TiZrBi<sub>2</sub>O<sub>7</sub> in No. 76 / r2SCAN, on the structure from r2SCANh / optical relative permittivity at the r²SCAN level 5.47
Ga<sub>4</sub>GeSe<sub>4</sub> in No. 205 / r2SCAN, on the structure from HSEsol / optical relative permittivity at the r²SCAN level 8.83
CaGe5(P2Se6)3 in P1 / r2SCAN, on the structure from r2SCAN+rVV10 / optical relative permittivity at the r²SCAN level 8.22
TaNS in R-3m / r2SCAN, on the structure from HSE06 / optical relative permittivity at the r²SCAN level 8.76
SrGe5(P2Se6)3 in Pc / r2SCAN, on the structure from r2SCAN+rVV10 / optical relative permittivity at the r²SCAN level 7.99
Li2CaSn2Te4 in R3m / r2SCAN, on the structure from r2SCANh / optical relative permittivity at the r²SCAN level 12.16